Simulation summary

Calculations on NH3 on hydroxylated anatase TiO2(001) with 4.7 terminal OH per nm² (undissociated, 0.78 molecules/nm²) with RPA@PBEsol//r2SCAN+rVV10 (remark: not checked against measurements; the real surface's reconstruction is left out; at best metastable, as a reacted form is lower in r2SCAN+rVV10) yield an adsorption energy (negative if bound) of -0.76 eV.
Calculations on an extra Ta atom in amorphous Cu50Ta50 (relaxed from the largest voids, mean over sites) with RPBE on r2SCAN geometries (remark: the same calculation in r2SCAN missed its lab check; a learned potential made the glass; other atoms move most in some hops; single hops understate the barrier to diffusion) yield a barrier of the easiest single hop of 1.19 eV.
Calculations on a rutile TiO2/GeO2 (100) superlattice (2 and 2 cation planes in turn, stress-free, space group Pmn21) with DD-PBE0 on r2SCAN+rVV10 geometries (remark: not checked against measurements) yield a theoretical band gap of 3.3 eV.
Calculations on polar Pca2₁ Hf0.5Zr0.5O2 containing Sc on 12.5% of cation sites together with compensating O-site vacancies on 3.12% of O sites (single-domain (001) epitaxial film at +2% in-plane biaxial strain, single Hf14Zr14Sc4O62 SQS, 1 ∥ long axis, 3 ∥ polarization defined relative to the fluorite phase) with r²SCAN (remark: not checked against measurements; the polar phase is strongly distorted) yield a piezoelectric constant d33,f of a clamped film (along its normal) of -4.81 pm/V.